Computed values

r2SCAN meta-GGA predicts that a neutral Au vacancy in TaPd5Au2 (I4/mmm) has an energy of a vacancy of the most electronegative element of 1.04 eV and a change of the net moment by a vacancy of 0.00 μB. rev-vdW-DF2 gives LaGeI (P$\bar{3}$m1) a volume of 32.3 Å³ per atom. r2SCAN meta-GGA gives Na$_{4}$MnO$_{4}$ (P$\bar{1}$) a formation energy of -1.78 eV per atom. HSE06 hybrid DFT predicts that CdMnSnO$_{4}$ (P4$_{1}$22) has a calculated least direct gap of 1.40 eV, a density of 6.27 g/cm³ and an energy above competing phases of -13 meV/atom. Boltzmann equation in r²SCAN predicts that ZnHfF$_{6}$ (Fm$\bar{3}$m) (temperature: 300) (remark: relaxed again into space group R-3, with a volume 12% smaller than its try's) has a mean lattice thermal conductivity at 300 K by the Boltzmann equation in r2SCAN of 3.14 W/(m K), a lattice thermal conductivity in its worst direction at 300 K by the Boltzmann equation in r2SCAN of 2.84 W/(m K), a ratio of the best direction's lattice thermal conductivity to the worst's at 300 K by the Boltzmann equation in r2SCAN of 1.32, a mean width of the phonons, as a share of their frequency, at 300 K by the Boltzmann equation in r2SCAN of 4.49 % and a share of the lattice thermal conductivity that is tunnelling between modes at 300 K by the Boltzmann equation in r2SCAN of 12.43 %. r²SCAN+rVV10, against HSE06's band edges predicts that Ge on P's site in Sr3P2 (I-42d) has a defect's deepest level, from the nearer band edge of 0.19 eV and a Ge's donor level below the conduction-band bottom of 0.19 eV. r2SCAN meta-GGA gives the (110) surface of Sc3GaN (Pm-3m) a surface energy of 1.82 J/m². r2SCAN meta-GGA gives SbSiTe3 (R-3) a volume of 34.1 Å³ per atom.